First-principles data

crystal & space group & system & theory & net spin moment [μB/atom] \\
\hline
tetragonal intermetallic Ti2FeCo & P4/mmm, no. 123 & using the Ti2FeIr cell parameters & WC & 0.23 \\